crystal & symmetry & functional & modulus of rigidity (G) [GPa] & E [GPa] \\
\hline
NdNiBN & P4/nmm & r2SCAN+rVV10 & 93 & 238 \\